Calculated properties

Q: What does DD-PBE0 on HSE06 geometries give for Zn_{Ga}–Al_{Ga} in β-Ga2O3 in C2/m (charge 0, spin 1/2, on the Ga site with 4 O at a mean 1.84 Å and the Ga site with 6 O at a mean 2.00 Å, about C1 symmetry, nucleus: Ga with 6 O at 1.93 to 2.09 Å, 3.43 Å from the atom with the most spin)?
A: The CQ(⁶⁹Ga) is -14.3 MHz and the atomic spin population (Voronoi partitioning) is -0.002 electrons.

Task: estimate the LAK ΔSCF on r2SCAN geometries result for an In atom (neighbours O at 2.05, 2.08, 2.09 and 2.22 Å; H at 2.02 Å; nearest metal Zn at 3.15 Å; 2.02 Å from the defect) at an O vacancy holding one H (charge +1; as H on metal; the missing O was bonded to 4 In; nearest metals In at 2.1 Å, In at 2.3 Å, In at 2.3 Å, In at 2.5 Å and In at 3.1 Å) in amorphous indium gallium zinc oxide with an atomic ratio of In:Ga:Zn = 3:1:1 (remark: not checked against measurements; a learned potential made the glass; without the cell's charged background, about 0.2 eV higher per unit of positive charge).
Answer: ΔBE(In 3d) relative to the In mean in the defect-free film 0.15 eV

Task: estimate the rev-vdW-DF2//r2SCAN+rVV10 result for the etch step *TiBr2 + *Br → TiBr3(g) (the Ti is an adatom, and takes Br from the terrace) on Ti(0001) whose terrace holds 3.4 Br atoms per nm² (surface unit cell of 1.19 nm²) (remark: not checked against measurements; a higher saddle may lie on the way; its electronic state is in doubt; r2SCAN+rVV10's magnetism here may be an artefact).
Answer: energy barrier 0.09 eV and reverse barrier height referenced to the adsorbed products 0.01 eV

Q: What does harmonic transition-state theory on optB88-vdW//rev-vdW-DF2 give for *Al(CH3)3F + *RuF4 → *Al(CH3)2F + *Ru(CH3)F4 on the mixed Al/Ru-terminated RuAl(110) surface (remark: the same calculation in rev-vdW-DF2 missed its lab check on barriers; the path may not begin at the reactant's pose; further bonds break past the saddle)?
A: The 300 °C reverse rate constant per site at unit coverages, log10(k/s⁻¹) is 0.4.

Q: What does r²SCAN give for (111) cleavage through a layer of substitutional Al on Ir sites in Ir in Fm-3m (aluminum sheet concentration 3.91/nm², equivalent to 1 in every 4 primitive planar cells, neutral supercell, split at an interlayer distance of 2.22 Å)?
A: The rigid separation energy in the large-separation limit is 5.118 J/m2.

Q: What does PBE0-D3(BJ)//ωB97X-D3(BJ) give for the reactant complex of the gas-phase ligand exchange IrH(CO)4 + Zn(C2H5)2 → Ir(C2H5)(CO)4 + ZnH(C2H5) (singlet) (remark: not checked against measurements)?
A: The enthalpy relative to the separated reactants at 298 K is -15.0 kJ/mol.

Task: estimate the r2SCAN molecular dynamics result for one impact of a neutral 50 eV Ar atom on Mo(110)-(2×1)-O, 0.5 ML O in threefold hollow sites (incident at 55° from the normal, on a line that passes 1.28 Å from O 1.1 Å above the top and 1.56 Å from Mo at the top, slab at 0 K, depths below the host's highest atom, negative above it) (remark: one trajectory, not a mean).
Answer: instantaneous penetration depth of the projectile at 26.8 fs -2.17 Å, instantaneous penetration depth of the projectile at 31.5 fs -1.99 Å, instantaneous penetration depth of the projectile at 50.7 fs -1.70 Å, instantaneous penetration depth of the projectile at 61.7 fs -1.96 Å, instantaneous penetration depth of the projectile at 80.2 fs -3.00 Å and instantaneous penetration depth of the projectile at 104 fs -4.54 Å

Task: estimate the HSE result for Ir_{Ti} in tetragonal SrTiO3 (charge 0, spin 1/2, about C1 symmetry, nucleus: Ti with 6 O at 1.88 to 2.03 Å, 3.91 Å from the atom with the most spin, mean of 2 alike) (remark: hardly checked against measurements for such a metal; some of the distortion may be the host's own).
Answer: smallest-magnitude principal value of the ⁴⁷Ti hyperfine tensor 0.69 MHz, ⁴⁷Ti principal hyperfine coupling constant (intermediate in magnitude) 0.86 MHz, largest-magnitude principal value of the ⁴⁷Ti hyperfine tensor 1.04 MHz and core-polarization contribution to the ⁴⁷Ti isotropic hyperfine coupling 0.04 MHz